PBEsol gives AgAlLi₂ in F-43m, no. 216 a heat of formation of -0.2 eV atom⁻¹.
PBE+D4 predicts that BiCsP₂Se₆ in P2₁, no. 4 has a heat of formation of -0.4 eV atom⁻¹.
PBEsol predicts that Ge₂SiZr in P3m1, no. 156 has a heat of formation of 0.2 eV atom⁻¹.
r2SCAN predicts that a 2D form of S₂Se₂SnZr (remark: doubtful: it includes the strain energy of another functional's geometry) has a heat of formation of -1.0 eV atom⁻¹.
PBE predicts that Al₂BiLuO₆ in R32, no. 155 has a heat of formation of -2.7 eV atom⁻¹.
PBEsol predicts that C₂InScZn in P-4m2, no. 115 (remark: doubtful: it includes the strain energy of another functional's geometry) has a heat of formation of 0.5 eV atom⁻¹.
PBEsol predicts that Lu₂CH₂ in I-4m2, no. 119 has a heat of formation of -0.2 eV atom⁻¹.
revTPSS predicts that Ti2SiGe in C2/m has a heat of formation of -0.6 eV atom⁻¹.
revTPSS gives ordered Cd₀.₂₅Zn₀.₇₅O in R3m, no. 160 (remark: doubtful: it includes the strain energy of another functional's geometry) a heat of formation of -1.2 eV atom⁻¹.
PET-OMat-S (machine-learned potential) gives MoN₂Nb in P4/mmm, no. 123 a heat of formation of -0.5 eV atom⁻¹.
r2SCAN+rVV10 predicts that Al₃B₅N₆P₂ in P3m1, no. 156 (remark: doubtful) has a heat of formation of -0.3 eV atom⁻¹.
PBEsol gives Nb4TiCN4 in R3m (remark: doubtful: it includes the strain energy of another functional's geometry) a heat of formation of -1.3 eV atom⁻¹.